First-principles data

HISS gives β-hafnium molybdate (under uniaxial strain of +3% in the [100] direction) an average volume per atom of 13 Å^3/atom.
DFT-PBEsol gives chalcopyrite zinc silicon diphosphide [I$\bar{4}$2d, No. 122] (under biaxial strain of +0.5% in the (001) plane) an average volume per atom of 19 Å^3/atom.
DFT (r2SCAN) gives cubic CuHg$_3$ [Pm$\bar{3}$m, No. 221] an average volume per atom of 20 Å^3/atom.
HISS gives tetragonal Al$_2$MnTe$_4$ [I$\bar{4}$2m, No. 121] an average volume per atom of 32 Å^3/atom.
DFT (r2SCAN) gives rhombohedral MgS$_2$Se$_2$Sn$_3$ [R$\bar{3}$m, No. 166] an average volume per atom of 24 Å^3/atom.
DFT-PBEsol gives monoclinic Cu$_2$HgSe$_3$SnTe [Cm, No. 8] an average volume per atom of 25 Å^3/atom.
DFT (r2SCAN) predicts that tetragonal CaCl$_2$I$_2$Rb$_2$ [I4/mmm, No. 139] has an average volume per atom of 38 Å^3/atom.
PET-MAD-S 1.6 (machine-learned potential) gives hexagonal C$_2$HfSi [P6$_3$mc, No. 186] (P = 2.5 GPa) an average volume per atom of 13 Å^3/atom.
SevenNet-0 (machine-learned potential) predicts that Hf2ZrRh [P4/mmm] has an average volume per atom of 20 Å^3/atom.
PET-MAD-S 1.6 (machine-learned potential) predicts that orthorhombic AlCa$_3$In$_2$ [Cmmm, No. 65] has an average volume per atom of 27 Å^3/atom.
DFT-PBEsol predicts that orthorhombic ordered Cs$_{0.5}$K$_{0.5}$AuF$_4$ [Imm2, No. 44] has an average volume per atom of 18 Å^3/atom.
DFT-PBEsol gives rock salt baria an average volume per atom of 21 Å^3/atom.